PBEsol run on Cd3Sn2ZnO6 (C2) finished: avg. NN distance at the Sn site (4 neighbors) = 2.215 Å